DFT results

The (010) face of SnSi3CGe3 (space group Cm) (thickness t = 5.8 Å) was studied in PBE, where its work function equals 4.8 eV.
The (100) face of iron(II) tantalate (FeTa2O6) (space group P4_2/mnm) (thickness t = 9.6 Å) was studied in AM05, where its work function equals 5.0 eV.
The (101) surface of PdPb2 (space group I4/mcm) (4.5 Å film) was studied in r²SCAN+SOC, where its work function equals 4.1 eV.
The (110) face of FePtNi2 (space group Pmmm) (thickness t = 4.2 Å) was studied in LDA, where its work function equals 5.4 eV.